orthorhombic In2TeS [Ima2] / PET-MAD-S 1.6 (machine-learned potential) / frequency of the lowest Γ-point optical mode (negative values denote imaginary frequencies) -36.60 cm-1
rhombohedral GaSc3YN5 [R3m], in the unit cell of YSc3InN5 / r²SCAN / frequency of the lowest Γ-point optical mode (negative values denote imaginary frequencies) 51.51 cm-1
cuprite (Cu2O), uniaxial strain ∥ [111]: -3% / PET-OMat-S (machine-learned potential) / frequency of the lowest Γ-point optical mode (negative values denote imaginary frequencies) 35.56 cm-1
P [Cmce] / PBE+D3(BJ) / frequency of the lowest Γ-point optical mode (negative values denote imaginary frequencies) 87.46 cm-1